DFT results

Within ωB97M-V//PBE0-D3(BJ), gaseous Ir(acac)3 (acac: acetylacetonato) is found to have a ground-state spin multiplicity (2S+1) of 1.

Within RPBE//rev-vdW-DF2, the reaction Ir(CH2CHCH2)(CO)3* + O* → Ir(CO)3* + CH2CH(CH2)O* on Ir(111) (remark: this method puts whole depositions too far uphill; a bond is so stretched that an adsorbate may be little more than its pieces; a ligand is bound by another atom than usual) is found to have a ΔE_rxn (species adsorbed separately) of -0.35 eV.

The reaction SiMe3(NHSiMe3) → Si2C5H16N* + CH3* (SiMe3(NHSiMe3) = hexamethyldisilazane) on bare W(110) surface (lateral cell area 1.13 nm², under 10 Pa of gas) was studied in transition-state theory on optB88-vdW//r²SCAN+rVV10 (remark: r2SCAN+rVV10 missed its lab check on sticking probabilities; the product can fall back, so it assumes a further step that takes 1 s; with estimated vibrations), where its log10 of the net rate per site in s⁻¹ at 150 °C, ignoring competing reactions equals -0.8, its log10 of the net rate per site in s⁻¹ at 250 °C, ignoring competing reactions equals -1.3, its log10 of the net rate per site in s⁻¹ at 350 °C, ignoring competing reactions equals -2.4 and its log10 of the net rate per site in s⁻¹ at 450 °C, ignoring competing reactions equals -4.2.

gaseous SFCl (name: chlorofluorosulfur) was studied in ωB97M-V without VV10//ωB97X-D3(BJ), where its μ equals 0.85 D.

Within r²SCAN+rVV10, 1H-WS₂ monolayer, free-standing, with one top-side S point vacancy and one Cs atom (adatom arriving from the upper side, at its relaxed position) is found to have a Bader partial charge of cesium of 0.87 e, a Hirshfeld moment on Cs of 0.01 μ_B, a total magnetic moment of 1 μ_B, a nearest-neighbor Cs–S distance of 3.65 angstrom and a nearest-neighbor Cs–W distance of 4.04 angstrom.

Within rev-vdW-DF2, a bilayer of MoSSe (S-Mo-Se from the bottom) in AbA CbC stacking (stacking listed bottom to top, anions in uppercase) (remark: not checked against measurements; sensitive to the choice of valence shells) is found to have a stacking energy relative to AbA BaB of 19.61 meV per unit cell and a vdW gap d_vdW (atomic plane to atomic plane) of 3.165 angstrom.

Within ωB97X-D3(BJ), the transition state on the gas-phase abstraction pathway from MoO₂F₂ + H to MoO₂F + HF (reaction path with 2S+1 = 2) is found to have an imaginary frequency magnitude of 718 cm^-1, a bond length d_Mo–H of the additional bond between the two reacting species of 1.88 angstrom, a Mayer bond index of the additional Mo–H bond joining the two reactants of 0.51, a Σq_Hirshfeld (atoms of reactant 1) of -0.09 e and a net spin population on the first reactant fragment of 0.69.

Within transition-state theory on rev-vdW-DF2//r²SCAN+rVV10, the reaction O-H* + HfCp2Cl2 → O-Hf(C5H5)2Cl* + HCl (HfCp2Cl2 = dichlorobis(cyclopentadienyl)hafnium) on amorphous WO3 with 4.1 OH per nm² (a model of tungsten's native oxide) (1.46 nm² cell, gas at 10 Pa) (remark: this method missed its lab check on sticking probabilities; a lower path may exist; a structure isn't fully relaxed; one patch of a glass that a learned potential made) is found to have a log10 of the net rate per site in s⁻¹ at 150 °C, ignoring competing reactions of 1.2, a log10 of the net rate per site in s⁻¹ at 250 °C, ignoring competing reactions of 0.5, a log10 of the net rate per site in s⁻¹ at 350 °C, ignoring competing reactions of 0.1 and a log10 of the net rate per site in s⁻¹ at 450 °C, ignoring competing reactions of -0.2.